Calculated properties

## Ta (Im-3m), randomly placed Mg atoms on Ta sites, 3.0 per 100 lattice sites
GGA-PBEsol results
density of states at the Fermi level: 1.2 states/(eV atom)

## copper dialuminide (CuAl2) (I4/mcm), random substitution of aluminum by niobium, 2.9 per 100 lattice sites, or 4% of the Al sites
GGA-PBEsol results
remark: many defects may have changed form on relaxing
density of states at the Fermi level: 0.34 states/(eV atom)